Computed values

Na in an interstitial position in tetragonal BTO (P4mm) was studied in DD-RSH-CAM (remark: the perfect host is probably unstable at 0 K; a lower state may be missing; this method missed its lab check on levels), where its ZPL position for hole capture by a center of charge 0 equals 3.62 eV, its Franck–Condon shift for hole capture at charge 0 equals 1.21 eV, its average phonon energy ⟨ħω⟩ for hole trapping at a defect of charge 0 equals 83 meV, its lower-bound Huang-Rhys factor for capture of a hole by the defect with charge 0 equals 14.6, its classical hole capture barrier (q = 0) equals 1.21 eV and its peak photon energy emitted if hole capture by the 0 charge state is radiative equals 2.41 eV.

Within RPBE on r2SCAN geometries, Ag migration by the vacancy mechanism in CoSi2 (Fm-3m) (on Si's site, paired with a vacancy of Si) (remark: not checked against measurements; a structure wasn't relaxed in its final electronic state; the host rearranges differently round the pair and the lone vacancy) is found to have an impurity–vacancy binding energy (positive if attractive) of 0.84 eV.

a pair of neutral La and Ta atoms in vacuum (lowest electronic state found, the interaction energy over the bare nuclei's repulsion) was studied in scalar-relativistic r2SCAN (remark: not checked against measurements; r2SCAN's free La atom has a configuration that isn't the lowest in CCSD(T); lacks spin-orbit coupling, which matters here), where its φ(r = 1.1 Å) equals 0.00351, its φ(r = 1.2 Å) equals 0.00246, its φ(r = 1.3 Å) equals 0.00170, its φ(r = 1.4 Å) equals 0.00116, its φ(r = 1.5 Å) equals 0.000767 and its φ(r = 1.6 Å) equals 0.000478.

Within HSE06 on r2SCAN geometries, an O atom (bonded to 1 In and 3 Zn; 3.31 Å from the defect) at an O vacancy holding one H (charge -1; as H on metal; the missing O was bonded to 2 In, 1 Ga and 1 Zn; nearest metals Ga at 1.8 Å, In at 1.9 Å, Zn at 2.6 Å, In at 3.0 Å and Ga at 3.6 Å) in In-Ga-Zn oxide (amorphous, 1:3:2 metal atomic ratio) (remark: such values missed their lab check; a learned potential made the glass; it may ionize in a larger cell; metals trap two of the electrons, and in HSE06 such forms are almost never as stable as charge +1) is found to have a ¹⁷O NMR quadrupolar coupling parameter C_Q of -3.33 MHz.

Within DD-r2SCAN, interstitial Pt in α-quartz SiO2 (P3221) (net spin 1 μB at charge -1 and 0 μB at charge -2, in a metastable form at charge -2) (remark: one charge is never the lowest (negative U); such values missed their lab check) is found to have a Franck–Condon shift d$_{FC}$ in charge state -1, from the geometry of charge state -2 of 1.49 eV, a Huang–Rhys factor in charge state -1, starting from the geometry of charge state -2 of 69, an effective harmonic phonon energy of the q = -1 potential energy curve in the -1/-2 configuration coordinate diagram of 17 meV, a Franck–Condon shift d$_{FC}$ in charge state -2, from the geometry of charge state -1 of 2.00 eV, a Huang–Rhys factor in charge state -2, starting from the geometry of charge state -1 of 74 and an effective harmonic phonon energy of the q = -2 potential energy curve in the -1/-2 configuration coordinate diagram of 23 meV.

Within rev-vdW-DF2, a single Nb-for-W substitution in a freestanding 2H-WS$_2$ monolayer strained in plane to ε$_{xx}$ = ε$_{yy}$ = −2% (remark: depends on the cell's size; a carrier spreads over the cell; not checked against measurements) is found to have a formation energy of the neutral defect, referenced to bcc Nb and bcc W of -0.34 eV.

Within PBEsol on r2SCAN geometries, Si migration by the interstitial mechanism in MoN (Pnma) (axes b < c < a) (remark: not checked against measurements; the perfect host can distort, which makes this less sure) is found to have a migration energy along [010] of 1.73 eV, an in-plane migration barrier, (100) plane of 1.80 eV, a migration energy for three-dimensional diffusion of 3.16 eV and a solution energy at the highest saddle point, relative to bulk Si of 7.96 eV.

An O atom (bonded to 2 Ga and 1 Zn at 1.83 to 1.90 Å) in amorphous InGaZnO4 of low density (4.75 g/cm³) (defect-free, quenched sample 8) was studied in LAK on r2SCAN geometries (remark: such values missed their lab check; a learned potential made the glass; the sign means little, as η is near 1), where its ¹⁷O NMR quadrupolar coupling parameter C_Q equals -4.94 MHz.

rock salt AlN with Ca on 33.3% of the cation sites and V on 16.7% of the cation sites (stress-free, one quasi-random Al24Ca16V8N48 cell) was studied in PBEsol (remark: not checked against measurements), where its a-axis length equals 4.419 Å.

a 180° wall with an (100) wall plane in the polar o-phase (Pca2_1) of HfO$_2$ (with the tetragonal pattern kept and the polar layers in register, at +2% biaxial strain across the polar axis) was studied in r2SCAN+rVV10, where its avg. Hf bond length, mid-domain equals 2.163 Å, its ⟨d(Hf)⟩ at the DW equals 2.160 Å and its average Hf bond length at the saddle point of domain-wall motion equals 2.175 Å.

Within r2SCAN+rVV10, Al-doped antipolar orthorhombic Pbca ZrO$_2$ with 6.25% Al on the cation sites and 1.56% charge-compensating O vacancies on the O sites (clamped to the polar phase's (111) plane at -3% biaxial strain, in its own lowest orientation, one quasi-random Zr30Al2O63 cell) (remark: not checked against measurements) is found to have a computed bandgap energy (counting any defect levels) of 4.23 eV.

Within r2SCAN-D4//PBE0-D3(BJ), the gas-phase reaction SnBr4 + NH3 → SnBr3(NH2) + HBr (remark: not checked against measurements) is found to have a reaction enthalpy at 298 K of 86.7 kJ mol⁻¹.

Within r2SCAN, an isolated [111] nanowire with a diameter of 0.99 nm, made of niobium metal (Im$\bar{3}$m) (12 atoms per repeat) (remark: the relaxation wasn't fully converged; magnetic here, unlike the bulk, perhaps spuriously; functionals differ widely on its moments) is found to have a g(E$_F$), electronic density of states per atom at the Fermi level of 1.00 states/(eV atom).

Within PBEsol, perovskite-type CaTiO$_3$ ((001) film clamped to the lattice of SrMoO3, space group Pmn21) (remark: not checked against measurements) is found to have a total-energy difference (strained minus stress-free cell) of 119.5 meV per formula unit, an average in-plane stress (tensile positive) of 7.6 GPa and a biaxial strain (positive = tensile) of 3.87 %.

fcc Cu Σ3(111)[1$\bar{1}$0] symmetrical tilt grain boundary with Mo solute (one solute atom per 0.66 nm²) was studied in PBEsol (remark: only its sign in r2SCAN was checked against measurements), where its Rice-Wang change in work of separation per solute atom, solute at its most stable site on either fracture surface (negative if embrittling) equals 0.03 eV.

Within PBE0-D3(BJ)//ωB97X-D3(BJ), the metathesis reaction Nb(CH$_3$)$_3$Cl$_2$ + Al(CH$_3$)$_3$ → Nb(CH$_3$)$_4$Cl + Al(CH$_3$)$_2$Cl in the gas phase (remark: not checked against measurements) is found to have an enthalpy of reaction at 298 K of 16.5 kJ mol⁻¹.

Within optB88-vdW//PBE0-D3(BJ), the gas-phase reaction MoOCl4 → MoCl4 + O (remark: not checked against measurements) is found to have a reaction enthalpy at 298 K of 540.9 kJ mol⁻¹.

Within r2SCAN+rVV10, pyridine adsorbed on bare β-Mo2N(001) (coverage 0.69 per nm², intact) (remark: the surface is metastable, as it has a lower form) is found to have a shortest bond length between an C atom of the adsorbate and an Mo atom of the surface of 2.24 Å, a shortest bond length between an N atom of the adsorbate and an Mo atom of the surface of 2.10 Å, a maximum adsorption-induced C–C bond length change of 0.089 Å and a largest Δr(C–N) upon adsorption of 0.071 Å.

Within rev-vdW-DF2, the reaction Ni(CH3CH(CH3)NC(CH2)NCH(CH3)CH3)(iPr-amd)* → Ni(iPr-amd)* + CH3CH(CH3)NC(CH2)NCH(CH3)CH3* on Si-terminated NiSi2(111) (iPr-amd: N,N'-diisopropylacetamidinate) (remark: this method missed its lab check; close to its periodic image, so may depend on the cell's size) is found to have a forward barrier E$_a$,fwd, referenced to the adsorbed reactant of 0.15 eV.

C$_2$H$_4$* + O* -> CH$_2$CH* + OH* on Rh (111) was studied in harmonic transition-state theory on rev-vdW-DF2 (remark: this method missed its lab check on barriers), where its 200 °C forward rate constant per site at unit coverages, log10(k/s⁻¹) equals -0.2, its 300 °C forward rate constant per site at unit coverages, log10(k/s⁻¹) equals 2.0, its 400 °C forward rate constant per site at unit coverages, log10(k/s⁻¹) equals 3.6 and its 300 °C reverse rate constant per site at unit coverages, log10(k/s⁻¹) equals 3.6.

Within HSE06 on r2SCAN+rVV10 geometries, tetragonal (P42/nmc) Hf$_{0.5}$Zr$_{0.5}$O$_2$:Sc with Sc at a cation-site fraction of 6.25% and compensating V_O at an O-site fraction of 1.56% (clamped to the polar phase's (111) plane at 0% biaxial strain, in its own lowest orientation, one quasi-random Hf15Zr15Sc2O63 cell) (remark: the same calculation in r2SCAN+rVV10 missed its lab check) is found to have a ΔE relative to the polar Pca2_1 film of 37.5 meV per formula unit.

Within LC-ωPBE-D3(BJ)/SMD//B3LYP-D4, the aqueous cleavage of the Ge-H bond of GeH(GeH3)2-H (a cluster model of germanium) by F⁻ (3 further explicit waters, etchant at 1 mol/L, direct path with no adduct) (remark: this method missed its lab check; the change with temperature is unreliable; ωB97M-V's barriers for Ge and SiGe are far above those from measured etch rates) is found to have a log10 of the per-bond transition state theory rate in s⁻¹ at 80 °C in 1 M etchant of -15.4.

Within r2SCAN ΔSCF on r2SCAN+rVV10 geometries, a surface Ti atom (bonded to 5 N, and to N of the adsorbate; 0.1 Å below the adsorbate-free surface's top heavy atom) beside intact adsorbed NH3 on bare, unpassivated (100) TiN (coverage 0.86 per nm²) (remark: its lab check passed, but had no case like this; its calibration, in a metal, may not carry over) is found to have a BE(Ti 2p3/2) relative to the Fermi edge with single-line experimental calibration of 454.88 eV.

Within harmonic transition-state theory on r2SCAN+rVV10//rev-vdW-DF2, CCOH(ads) → CCO(ads) + H(ads) on the Ir(211) surface (remark: the same calculation in rev-vdW-DF2 missed its lab check on barriers) is found to have a 200 °C forward rate constant, log10(k/s⁻¹) of 2.3, a 300 °C forward rate constant, log10(k/s⁻¹) of 4.2, a 400 °C forward rate constant, log10(k/s⁻¹) of 5.5 and a 300 °C reverse rate constant per site at unit coverages, log10(k/s⁻¹) of 1.0.

Within r2SCAN+rVV10, Zn and Zr co-doped wurtzite AlN (8.33% and 8.33% of cation sites, respectively) ((0001) film at +1% biaxial strain, one quasi-random Al40Zn4Zr4N48 cell, single domain) (remark: not checked against measurements) is found to have an elastic tensor component C$_{11}$ of 344 GPa, an elastic tensor component C$_{12}$ of 132 GPa, an elastic tensor component C$_{13}$ of 114 GPa, an elastic tensor component C$_{33}$ of 296 GPa and an elastic tensor component C$_{44}$ of 109 GPa.

oxygen interstitial (O_i) in amorphous Ga-Zn oxide with Ga:Zn = 1:2 (at a site where it rests at charge 0 as a peroxide ion, with O bonded to Ga at 1.95 Å, Zn at 2.07 Å, Zn at 2.25 Å, and O bonded to Zn at 2.07 Å, Zn at 2.09 Å) was studied in r2SCAN (remark: a learned potential made the glass; not checked against measurements, and a related check on crystals missed; a single hole may be bound too weakly; one site in one model), where its effective U parameter (correlation energy) equals 0.18 eV.

Within r2SCAN+rVV10//PBE0-D3(BJ), the gas-phase reaction Zn(C2H5)(dmap) → ZnH(C2H5) + CH3N(CH3)CH2C(CH3)O (dmap: 1-dimethylamino-2-propoxide) (remark: not checked against measurements) is found to have a reaction enthalpy at 298 K of 155.1 kJ mol⁻¹.

gaseous Ru(CO)4(N2) (name: tetracarbonyl(dinitrogen)ruthenium) was studied in r2SCAN-D4//ωB97X-D3(BJ) (remark: not checked against measurements), where its vertical ionization energy equals 8.51 eV, its adiabatic ionisation potential (AIP) equals 7.69 eV, its AEA to a weakly bound anionic complex of fragments equals 1.76 eV and its E(neutral) − E(anion) at the optimised anion geometry (weakly bound fragments) equals 3.02 eV.

Within ωB97M-V/C-PCM//B3LYP-D4, the reaction of the AlN model cluster Al(OH)$_2$(H$_2$O)-NHAl(OH)$_2$(H$_2$O) with two molecules of HF in water that breaks the Al–N bond (3 further explicit waters, etchant at 1 mol/L, its parts already together, a path on which the metal first binds the new group) (remark: this method missed its lab check; includes the metal's uptake of water; the metal may hold too few waters; forms with a further bridge, which can be much lower, were left out) is found to have a complexation free energy at 25 °C (reactant complex minus separated reactants) of -12.5 kJ mol⁻¹, a G(TS1) − G(separated reactants) for Al–F bond formation with H transfer at 25 °C of 11.8 kJ mol⁻¹, a ΔG of the first intermediate (bond unbroken, new non-aqua ligand on the metal) vs. separated reactants at 25 °C of -52.3 kJ mol⁻¹, a Gibbs energy of the Al–F bond-forming transition state (TS2) at 25 °C measured from the reactants at infinite separation of -34.9 kJ mol⁻¹, a second-intermediate free energy referenced to the free reactants (bond not yet broken, entering group other than water bonded to the metal, 25 °C) of -107.2 kJ mol⁻¹ and a G$_{rel}$ of the product complex (25 °C, reference: infinitely separated reactants) of -139.5 kJ mol⁻¹.

Within rev-vdW-DF2, CoH(tmeda)Cl adsorbed on Co(0001) (tmeda: tetramethylethylenediamine) (remark: this method missed its lab check; some starts fell apart, so it may be short-lived) is found to have a formation energy w.r.t. Co(s) + CH$_4$(g) + NH$_3$(g) + HCl(g) + H$_2$(g) of 2.84 eV.

The etch step SF4(g) → F (on 1 Ti) + SF3 (on 1 O) (SF4 breaking its S-F bond) on (110)-oriented rutile TiO$_2$ with a bare surface (1.15 nm² cell) was studied in ωB97M-V//r2SCAN+rVV10 (remark: not checked against measurements; sensitive to the slab's thickness), where its initial-state adsorption energy E$_{ads}$ (negative values indicate binding) equals -0.89 eV and its reaction energy with the separated reactants as the zero of energy equals -1.59 eV.

Within rev-vdW-DF2//r2SCAN+rVV10, the reaction SiMe3(NMe2) → SiMe3* + NMe2* (SiMe3(NMe2) = (dimethylamino)trimethylsilane) on amorphous WO$_3$ with 4.1 OH/nm² (model of the native oxide on W) (1.46 nm² cell) (remark: not checked against measurements; one patch of a glass that a learned potential made) is found to have an energy of the adsorbed products relative to the separated reactants, with surface annealing of -1.06 eV.